First-principles data

rutile NbO2 [P42/mnm] was studied in r2SCAN, where its net magnetic moment equals 0.0 μB/atom.
ZrNiCuSn intermetallic [F-43m, cubic] was studied in PBE, where its net magnetic moment equals 0.0 μB/atom.
Within r2SCAN, Sr5Ag2O8 (strontium silver oxide) [I4/mmm, tetragonal] is found to have a net magnetic moment of 0.0 μB/atom.
Hf2BCl2 [R-3m, rhombohedral] was studied in r2SCAN+rVV10, where its net magnetic moment equals 0.0 μB/atom.
LiCrSe2 [I41/amd] was studied in r2SCAN, where its net magnetic moment equals 0.8 μB/atom.
Within r2SCANh, LiNbO3-type ZnTiO3 [R3c] is found to have a net magnetic moment of 0.0 μB/atom.
Within r2SCAN, YCuSi (yttrium copper silicide) [P6_3/mmc, hexagonal] is found to have a net magnetic moment of 0.0 μB/atom.
Within r2SCAN+rVV10, Li2RhH3 (lithium rhodium hydride) [I4/mmm, tetragonal] is found to have a net magnetic moment of 0.0 μB/atom.
Na3PO3S [R3c, rhombohedral] was studied in r2SCAN+rVV10, where its net magnetic moment equals 0.0 μB/atom.
Within r2SCAN+D4, hafnium silicon selenide (HfSiSe) [P4/nmm, tetragonal] is found to have a net magnetic moment of 0.0 μB/atom.
Within r2SCAN+rVV10, Ag2ZrBr6 (silver zirconium bromide) [R-3, rhombohedral] is found to have a net magnetic moment of 0.0 μB/atom.
Within r2SCAN, KCaBiF6 (potassium calcium bismuth fluoride) [P-6, hexagonal] is found to have a net magnetic moment of 0.0 μB/atom.
Within r2SCAN, Nb3CP [Cmcm, orthorhombic] is found to have a net magnetic moment of 0.0 μB/atom.
Within r2SCAN+rVV10, Ba2Ta2O7 (barium tantalum oxide) [Cmcm, orthorhombic] is found to have a net magnetic moment of 0.0 μB/atom.
Within r2SCAN+rVV10, NaInTe2 (sodium indium telluride) [I4/mcm, tetragonal] is found to have a net magnetic moment of 0.0 μB/atom.
Within r2SCAN+rVV10, rock-salt mercuric selenide is found to have a net magnetic moment of 0.0 μB/atom.